compound  case  method  remark  result
dissociative electron capture by gaseous IrCl(CO) to give Ir(CO)⁻ and atomic chlorine  -  ωB97M-V//ωB97X-D3(BJ)  not checked against measurements; unsure, as CCSD(T) disagrees; includes a large, rough spin-orbit shift  thermodynamic threshold energy at 0 K 2.61 eV
H-passivated Si(111)  reaction GaCl3(g) + H* → GaCl2* + HCl(g) (exchange with a surface group; the two bonds swap partners) at a surface Si atom, 1.15 nm² cell  ωB97M-V//r2SCAN+rVV10  not checked against measurements  precursor-state adsorption energy before reaction (negative = bound) -0.54 eV; overall reaction energy, from separated reactants to separated products 0.20 eV; energy of the adsorbed products relative to the separated reactants, before desorption -0.08 eV; desorption energy of the gaseous product 0.28 eV
In-doped 3C-SiC (F-43m) with 3.7% of the C sites substituted (1.8×10²¹ cm⁻³)  periodic array of neutral dopants, at the undoped r2SCAN lattice, no spin-orbit coupling  HSE06 on r2SCAN geometries  not checked against measurements  ΔE on doping, lowest split VBM level (majority spin) -0.266 eV; spectral weight of the lowest majority-spin VBM-derived level 80 %; energy of the second-lowest majority-spin VBM-derived level relative to the undoped VBM 2.239 eV; majority-spin spectral weight of the second-lowest level of the split valence band edge 11 %
amorphous In-Ga-Zn-O (In:Ga:Zn = 2:1:3)  In atom (bonded to 5 O; 3.67 Å from the defect) at an O vacancy holding one H (charge +1; as H on metal; the missing O was bonded to 1 In, 1 Ga and 2 Zn; nearest metals Ga at 1.8 Å, Zn at 2.0 Å, Zn at 2.4 Å, In at 2.6 Å and Zn at 3.5 Å)  HSE06 on r2SCAN geometries  such values missed their lab check, which had only other elements; a learned potential made the glass  quadrupole coupling constant C_Q of ¹¹⁵In 389 MHz
formation of [TeO2(OH)2]²⁻ and H⁺ from [TeO2(OH)]⁻ and H2O in water  -  ωB97M-V/SMD//B3LYP-D4 with no outer waters and a literature proton hydration energy  this method missed its lab check; the method's mean absolute error on like measurements is 4.1 log units  −log₁₀ Ka (T = 25 °C) 19.1; ΔrG° at 25 °C 108.7 kJ/mol
H-terminated Si0.75Ge0.25(001)-(2×1) apart from the reaction site, pseudomorphically strained to Si (−1.0%)  reaction SiHCl3(g) → SiHCl2* + Cl* (dissociative adsorption) at the two atoms of one dimer (bare Ge and bare Ge), 2.36 nm² cell  transition-state theory on r2SCAN+rVV10  this method missed its lab check on barriers; one random arrangement of the alloy  log k (base 10, s⁻¹) referenced to the adsorbed state, T = 800 °C 9.9; log k (base 10, s⁻¹) referenced to the adsorbed state, T = 1000 °C 10.1
amorphous WO3 with 4.1 OH per nm² (a model of tungsten's native oxide)  reaction OH* + Hacac → acac* + H2O (Hacac = acetylacetone (enol)), 1.46 nm² cell  ωB97M-V//r2SCAN+rVV10  not checked against measurements; one patch of a glass that a learned potential made; other bonds change too  reaction energy from the separated reactants to the adsorbed products -0.06 eV; energy of the separated products relative to the separated reactants 0.48 eV; desorption energy of the gaseous by-product 0.54 eV
second transition state in the aqueous cleavage of the Ti-N bond of Ti(OH)3-NHTi(OH)3 (a cluster model of the oxidised surface of a nitride of Ti) by HF2⁻ with NH4⁺  3 further explicit waters, etchant at 1 mol/L, its parts already together, a path on which the metal first binds the new group; at this point: Ti-F forms  ωB97M-V/SMD//B3LYP-D4  -  Ti-N Wiberg bond order (bond to the leaving group) 0.50; IAO partial charge of the central Ti 1.51 e; net atomic charge of the leaving N from IAO population analysis -0.94 e; WBI of the forming Ti–F bond 0.04
gaseous GeHI⁺  doublet, cation of: iodogermylene  ωB97X-D3(BJ)  -  Ge Hirshfeld charge 0.64 e; H Hirshfeld charge 0.05 e; I Hirshfeld charge 0.31 e; Hirshfeld spin density on Ge 0.59; Hirshfeld spin density on H 0.15; Hirshfeld spin density on I 0.26
amorphous SiO2 with 4.1 OH per nm²  reaction PH3 → PH2* + H* (with the H going to the surface's O, opening one of the surface's Si-O bonds), 1.45 nm² cell, gas at 10 Pa  transition-state theory on HSE06-D3(BJ)//r2SCAN+rVV10  r2SCAN+rVV10 missed its lab check on sticking probabilities; one patch of a glass that a learned potential made; the product can fall back, so it assumes a further step that takes 1 s; the slab has a lower form  log10 of the net rate per site in s⁻¹ at 150 °C, for this reaction in the absence of competing ones -20.8; log10 of the net rate per site in s⁻¹ at 250 °C, for this reaction in the absence of competing ones -18.1; log10 of the net rate per site in s⁻¹ at 350 °C, for this reaction in the absence of competing ones -17.0; log10 of the net rate per site in s⁻¹ at 450 °C, for this reaction in the absence of competing ones -16.1
near-interfacial (V_O + NH) defect in a-SiO2/a-InGaZnO4 heterostructure model 2  5.7 Å into the amorphous SiO2 from interface 1  HISS  one site in one model; not checked against measurements  BE relative to a free NH radical (positive = bound), charge state 0 initial and final 5.96 eV; NH binding energy referenced to the free radical (EF at the valence band edge EV of amorphous InGaZnO4, positive if favorable) 1.75 eV; binding energy of NH relative to the free radical (Fermi energy at the centre of the band gap of amorphous InGaZnO4, positive if favourable) 5.31 eV; binding energy of NH relative to the free radical (Fermi energy at the a-InGaZnO4 conduction-band minimum, positive if favourable) 5.96 eV
(Ga, Ta):HfO2, antipolar orthorhombic Pbca, Ga/(all cations) = 12.5%, Ta/(all cations) = 12.5%  stress-free, one quasi-random Hf24Ga4Ta4O64 cell  DFT (PBEsol)  not checked against measurements  total energy difference with respect to the polar Pca2_1 polymorph 8.8 meV per formula unit
clean germanium (001) surface with a 2×1 reconstruction  reaction Ge2H6(g) → Ge2H5* + H* (dissociative adsorption) at the two atoms of one dimer (bare Ge and bare Ge), 2.56 nm² cell  rev-vdW-DF2//r2SCAN+rVV10  not checked against measurements  precursor-state adsorption energy before reaction (negative = bound) -0.51 eV; reaction energy with the separated reactants as the zero of energy, to the product -1.59 eV
amorphous In-Ga-Zn-O (In:Ga:Zn = 5:1:3)  O atom (bonded to 1 In and 2 Ga at 1.87 to 2.15 Å), defect-free, quenched sample 4  LAK on r2SCAN geometries  such values missed their lab check; a learned potential made the glass  ¹⁷O QCC (C_Q) 4.31 MHz
reduced-density amorphous InGaZnO4 (ρ = 4.75 g cm⁻³)  O atom (neighbours Ga at 1.85 Å (which has 3 O), Ga at 1.88 Å (4 O), In at 2.27 Å (5 O); 2.92 Å from the defect) at an O vacancy (charge +1; the missing O was bonded to 2 Ga and 1 Zn; nearest metals Ga at 1.7 Å, Ga at 1.9 Å, Zn at 2.3 Å, Ga at 3.6 Å and In at 3.8 Å)  r2SCAN meta-GGA  not checked against measurements; a learned potential made the glass; this form is never the stable one in HSE06  Fermi contact coupling A_iso of ¹⁷O -46.7 MHz; ¹⁷O HFC tensor principal value of least magnitude -36.1 MHz; ¹⁷O hyperfine principal value (intermediate in magnitude) -36.4 MHz; ¹⁷O hyperfine coupling Azz (largest-magnitude principal value) -67.6 MHz
zinc-blende GeSi  Ru-on-Ge substitution (RuGe), ordered model, neutral  r2SCAN + T-matrix and Boltzmann transport  this method missed its lab check; the real, disordered material conducts heat much less well  defect concentration for a 10% reduction in lattice thermal conductivity at room temperature 1.7e+19 cm^-3; defect concentration for a 50% reduction in lattice thermal conductivity at room temperature 2.5e+20 cm^-3
gas-phase reaction HfCp2Cl2 + cyclo[OSiH2OSiH2] → Hf(OSiH2OSiH2Cl)Cp2Cl  second reactant: a molecular model of a siloxane ring of two Si; surface modeled: silica  ωB97M-V//ωB97X-D3(BJ)  not checked against measurements  ΔH‡ (298 K, singlet path, vs. separated reactants) -23.8 kJ/mol
clean (0001) surface of ruthenium  inhibitor layer of 2,2,6,6-tetramethyl-3,5-heptanedione (enol) (bound by Hthd → C11H19O2* + ½ H2), 1.57 nm² cell  optB88-vdW//r2SCAN+rVV10  r2SCAN+rVV10 missed its lab check on layers' densities and losses  saturation coverage, until sites run out or further molecules gain over 2.0 eV less than the first 1.9 molecules per nm²
surface species Al(C2H5)(pentane-2,4-dionato) on aluminum/nickel-terminated NiAl(110)  acac: acetylacetonate  r2SCAN+rVV10//rev-vdW-DF2  the same calculation in rev-vdW-DF2 missed its lab check  formation energy ΔEf with respect to solid aluminum and gaseous CH4, H2O and H2 4.21 eV
the gas-phase reaction CoF2 + SiH4 → CoHF + SiH3F  -  r2SCAN-D4//PBE0-D3(BJ)  not checked against measurements; the program warned about an electronic state; oxidative addition wasn't searched  one-step activation enthalpy at 298 K relative to the separated reactants 14.9 kJ/mol
unsupported 8-cation-layer HfO2 (010) slab cleaved from the centrosymmetric orthorhombic Pbcn phase  indexed on a 4.9 × 5.7 × 5.2 Å cell, bare  one-shot HSE06 on r2SCAN+rVV10 orbitals and geometries  not checked against measurements  surface energy (mean of both faces) 1.41 J/m2; total energy relative to the bulk m-phase (P21/c) 346.7 meV per cation; bulk energy of the parent phase with respect to monoclinic P21/c bulk 65.4 meV per cation
the gas-phase dissociation RuCp(CO) → RuCp + CO  -  CCSD(T)//ωB97X-D3(BJ)  not checked against measurements; some of this molecule's thresholds have a large triples correction  ΔE_diss(0 K) 2.34 eV
a free-standing (111) film of 8 cation layers cut from polar orthorhombic (Pca21) Hf0.5Zr0.5O2  polar axis c, Hf and Zr in alternate planes, bare  r2SCAN+rVV10  the same calculation in HSE06 missed its lab check; the k-mesh can miss a band edge  bulk-referenced IP on the positive side of the polarization 5.75 eV; ionisation energy from the bulk band edge (polarisation's negative face) 8.86 eV
O-doped Cu Σ5 (310)[001] symmetric tilt grain boundary (fcc)  most stable interstitial site, one solute atom per 0.81 nm²  r2SCAN meta-GGA  this method missed its lab check  energy of the segregated solute minus that of the solute on an interstitial site in bulk Cu -1.06 eV